Calculated properties

We ran r²SCAN on Be-site Li complexed with a Be vacancy defect in bromellite (beryllium oxide) (in the lowest form on its migration path) (remark: the pair may not be bound; a rival form or path lies close; not checked against measurements) and found that its lowest principal value of the elastic dipole (positive if it expands the crystal) (charge -3, Fermi level at the valence band top) is 2.2 eV, its middle principal value of the elastic dipole (positive if it expands the crystal) (charge -3, Fermi level at the valence band top) is 23.0 eV and its highest principal value of the elastic dipole (positive if it expands the crystal) (charge -3, Fermi level at the valence band top) is 23.9 eV.
We ran DD-r2SCAN on Mg on B's site next to Si on B's site in BN [F-43m] (in its lowest form at each charge) (remark: not checked against measurements) and found that its lowest principal value of the elastic dipole (positive if it expands the crystal) (charge +1, Fermi level at the valence band top) is 37.5 eV, its middle principal value of the elastic dipole (positive if it expands the crystal) (charge +1, Fermi level at the valence band top) is 44.0 eV and its highest principal value of the elastic dipole (positive if it expands the crystal) (charge +1, Fermi level at the valence band top) is 44.4 eV.
We ran r²SCAN on O-site F complexed with O-site S in baddeleyite-type hafnia (in its lowest form at each charge) (remark: not checked against measurements) and found that its lowest principal value of the elastic dipole (positive if it expands the crystal) (charge +1, Fermi level at the valence band top) is -2.2 eV, its middle principal value of the elastic dipole (positive if it expands the crystal) (charge +1, Fermi level at the valence band top) is 9.0 eV and its highest principal value of the elastic dipole (positive if it expands the crystal) (charge +1, Fermi level at the valence band top) is 19.7 eV.
When Zr in an interstitial position in α-quartz germania (in the lowest form on its migration path) is calculated with HSE (remark: not checked against measurements), the lowest principal value of the elastic dipole (positive if it expands the crystal) (charge +2, Fermi level at the valence band top) is 1.1 eV, the middle principal value of the elastic dipole (positive if it expands the crystal) (charge +2, Fermi level at the valence band top) is 4.6 eV and the highest principal value of the elastic dipole (positive if it expands the crystal) (charge +2, Fermi level at the valence band top) is 9.2 eV.
We ran HSE on Al-site Hf complexed with a N vacancy defect in AlN (aluminum nitride) (in its lowest form at each charge) (remark: not checked against measurements) and found that its lowest principal value of the elastic dipole (positive if it expands the crystal) (charge -1, Fermi level at the valence band top) is 2.5 eV, its middle principal value of the elastic dipole (positive if it expands the crystal) (charge -1, Fermi level at the valence band top) is 11.5 eV and its highest principal value of the elastic dipole (positive if it expands the crystal) (charge -1, Fermi level at the valence band top) is 15.3 eV.
When O-site C complexed with Hf-site Ti in ordered Hf$_{0.5}$Zr$_{0.5}$O$_2$ [Pc] (an ordered alloy, in its lowest form at each charge) is calculated with DD-r2SCAN (remark: not checked against measurements), the lowest principal value of the elastic dipole (positive if it expands the crystal) (charge -2, Fermi level at the valence band top) is 0.1 eV, the middle principal value of the elastic dipole (positive if it expands the crystal) (charge -2, Fermi level at the valence band top) is 7.8 eV and the highest principal value of the elastic dipole (positive if it expands the crystal) (charge -2, Fermi level at the valence band top) is 11.0 eV.
When Ti on Si's site next to interstitial N in 4H-SiC [P63mc] (in its lowest form at each charge) is calculated with HSE (remark: not checked against measurements), the lowest principal value of the elastic dipole (positive if it expands the crystal) (charge -1, Fermi level at the valence band top) is 11.6 eV, the middle principal value of the elastic dipole (positive if it expands the crystal) (charge -1, Fermi level at the valence band top) is 18.6 eV and the highest principal value of the elastic dipole (positive if it expands the crystal) (charge -1, Fermi level at the valence band top) is 41.6 eV.
When Si-site As complexed with O-site S in quartz (silica) [P3$_2$21] (in its lowest form at each charge) is calculated with DD-r2SCAN (remark: not checked against measurements), the lowest principal value of the elastic dipole (positive if it expands the crystal) (charge +1, Fermi level at the valence band top) is -0.5 eV, the middle principal value of the elastic dipole (positive if it expands the crystal) (charge +1, Fermi level at the valence band top) is 2.1 eV and the highest principal value of the elastic dipole (positive if it expands the crystal) (charge +1, Fermi level at the valence band top) is 8.7 eV.
We ran DD-r2SCAN on Al-site Ge complexed with an Al vacancy defect in corundum (aluminum oxide) (in its lowest form at each charge) (remark: the spin is unsure; the supercell may bias an open shell's anisotropy; not checked against measurements) and found that its lowest principal value of the elastic dipole (positive if it expands the crystal) (charge 0) is 4.1 eV, its middle principal value of the elastic dipole (positive if it expands the crystal) (charge 0) is 6.5 eV and its highest principal value of the elastic dipole (positive if it expands the crystal) (charge 0) is 9.6 eV.
When Ca on Ga's site next to interstitial H in β-Ga2O3 [C2/m] (in its lowest form at each charge) is calculated with HSE (remark: not checked against measurements), the lowest principal value of the elastic dipole (positive if it expands the crystal) (charge 0) is 9.9 eV, the middle principal value of the elastic dipole (positive if it expands the crystal) (charge 0) is 16.9 eV and the highest principal value of the elastic dipole (positive if it expands the crystal) (charge 0) is 17.6 eV.
When Ga-site Cd complexed with Ga-site Zn in GaP (gallium phosphide) (in its lowest form at each charge) is calculated with DD-r2SCAN (remark: the pair may not be bound; not checked against measurements), the lowest principal value of the elastic dipole (positive if it expands the crystal) (charge -2, Fermi level at the valence band top) is 4.8 eV, the middle principal value of the elastic dipole (positive if it expands the crystal) (charge -2, Fermi level at the valence band top) is 5.0 eV and the highest principal value of the elastic dipole (positive if it expands the crystal) (charge -2, Fermi level at the valence band top) is 5.3 eV.
We ran HSE on Mg-site Na complexed with Mg-site Sc in MgO (magnesium oxide) (in its lowest form at each charge) (remark: not checked against measurements) and found that its lowest principal value of the elastic dipole (positive if it expands the crystal) (charge 0) is 8.4 eV, its middle principal value of the elastic dipole (positive if it expands the crystal) (charge 0) is 8.6 eV and its highest principal value of the elastic dipole (positive if it expands the crystal) (charge 0) is 9.1 eV.
We ran HSE on Si-site Al complexed with Si-site B in beta-silicon nitride [P6$_3$/m] (in its lowest form at each charge) (remark: the pair may not be bound; not checked against measurements) and found that its lowest principal value of the elastic dipole (positive if it expands the crystal) (charge -2, Fermi level at the valence band top) is -5.7 eV, its middle principal value of the elastic dipole (positive if it expands the crystal) (charge -2, Fermi level at the valence band top) is -2.4 eV and its highest principal value of the elastic dipole (positive if it expands the crystal) (charge -2, Fermi level at the valence band top) is -1.3 eV.
We ran r²SCAN on Cu on Zn's site next to a vacancy of Zn in zinc-blende ZnS [F-43m] (in the lowest form on its migration path) (remark: not checked against measurements) and found that its lowest principal value of the elastic dipole (positive if it expands the crystal) (charge -2, Fermi level at the valence band top) is -7.3 eV, its middle principal value of the elastic dipole (positive if it expands the crystal) (charge -2, Fermi level at the valence band top) is -4.5 eV and its highest principal value of the elastic dipole (positive if it expands the crystal) (charge -2, Fermi level at the valence band top) is -4.3 eV.
We ran r²SCAN on Ga-site Ca complexed with Li in an interstitial position in GaN (gallium nitride) (in its lowest form at each charge) (remark: not checked against measurements) and found that its lowest principal value of the elastic dipole (positive if it expands the crystal) (charge 0) is 16.4 eV, its middle principal value of the elastic dipole (positive if it expands the crystal) (charge 0) is 20.5 eV and its highest principal value of the elastic dipole (positive if it expands the crystal) (charge 0) is 21.5 eV.
When Cu-site Zn complexed with Cu-site Zn in cuprite copper(I) oxide (in its lowest form at each charge) is calculated with HSE (remark: the supercell may bias an open shell's anisotropy; not checked against measurements), the lowest principal value of the elastic dipole (positive if it expands the crystal) (charge +1, Fermi level at the valence band top) is 3.6 eV, the middle principal value of the elastic dipole (positive if it expands the crystal) (charge +1, Fermi level at the valence band top) is 4.6 eV and the highest principal value of the elastic dipole (positive if it expands the crystal) (charge +1, Fermi level at the valence band top) is 5.2 eV.
We ran r²SCAN on O-site F complexed with Si-site P in orthorhombic Si$_2$N$_2$O (disilicon dinitride oxide) [Cmc2$_1$] (in its lowest form at each charge) (remark: not checked against measurements) and found that its lowest principal value of the elastic dipole (positive if it expands the crystal) (charge 0) is 4.0 eV, its middle principal value of the elastic dipole (positive if it expands the crystal) (charge 0) is 7.1 eV and its highest principal value of the elastic dipole (positive if it expands the crystal) (charge 0) is 11.6 eV.
When a B substitutional complexed with a Sn substitutional in diamond (carbon) (in its lowest form at each charge) is calculated with r²SCAN, the lowest principal value of the elastic dipole (positive if it expands the crystal) (charge 0) is 41.6 eV, the middle principal value of the elastic dipole (positive if it expands the crystal) (charge 0) is 54.5 eV and the highest principal value of the elastic dipole (positive if it expands the crystal) (charge 0) is 54.5 eV.
We ran HSE on Zn-site In complexed with an O vacancy defect in ZnO (zinc oxide) (in its lowest form at each charge) (remark: the pair may not be bound; not checked against measurements) and found that its lowest principal value of the elastic dipole (positive if it expands the crystal) (charge +3, Fermi level at the valence band top) is 18.5 eV, its middle principal value of the elastic dipole (positive if it expands the crystal) (charge +3, Fermi level at the valence band top) is 26.5 eV and its highest principal value of the elastic dipole (positive if it expands the crystal) (charge +3, Fermi level at the valence band top) is 26.5 eV.
When Cr on Ga's site in zinc-blende GaAs [F-43m] (in its lowest form at each charge) is calculated with DD-r2SCAN, the lowest principal value of the elastic dipole (positive if it expands the crystal) (charge -1, Fermi level at the valence band top) is -1.7 eV, the middle principal value of the elastic dipole (positive if it expands the crystal) (charge -1, Fermi level at the valence band top) is 3.3 eV and the highest principal value of the elastic dipole (positive if it expands the crystal) (charge -1, Fermi level at the valence band top) is 3.3 eV.
We ran DD-r2SCAN on Ga-site Sb in CuAu-I ordered In$_{0.5}$Ga$_{0.5}$As (an ordered alloy, in its lowest form at each charge) (remark: not checked against measurements) and found that its lowest principal value of the elastic dipole (positive if it expands the crystal) (charge +1, Fermi level at the valence band top) is 5.9 eV, its middle principal value of the elastic dipole (positive if it expands the crystal) (charge +1, Fermi level at the valence band top) is 9.5 eV and its highest principal value of the elastic dipole (positive if it expands the crystal) (charge +1, Fermi level at the valence band top) is 9.5 eV.
We ran r²SCAN on a vacancy of Cd next to a vacancy of Cd in zinc-blende CdTe [F-43m] (in its lowest form at each charge) (remark: not checked against measurements) and found that its lowest principal value of the elastic dipole (positive if it expands the crystal) (charge -2, Fermi level at the valence band top) is -13.2 eV, its middle principal value of the elastic dipole (positive if it expands the crystal) (charge -2, Fermi level at the valence band top) is -8.8 eV and its highest principal value of the elastic dipole (positive if it expands the crystal) (charge -2, Fermi level at the valence band top) is -7.9 eV.
We ran HSE on a N substitutional complexed with a Se substitutional in Si (silicon) (in its lowest form at each charge) and found that its lowest principal value of the elastic dipole (positive if it expands the crystal) (charge 0) is -17.4 eV, its middle principal value of the elastic dipole (positive if it expands the crystal) (charge 0) is -17.4 eV and its highest principal value of the elastic dipole (positive if it expands the crystal) (charge 0) is 1.5 eV.
When Zr on La's site next to interstitial O in hexagonal La2O3 [P-3m1] (in its lowest form at each charge) is calculated with DD-r2SCAN (remark: not checked against measurements), the lowest principal value of the elastic dipole (positive if it expands the crystal) (charge -1, Fermi level at the valence band top) is 1.4 eV, the middle principal value of the elastic dipole (positive if it expands the crystal) (charge -1, Fermi level at the valence band top) is 1.4 eV and the highest principal value of the elastic dipole (positive if it expands the crystal) (charge -1, Fermi level at the valence band top) is 8.0 eV.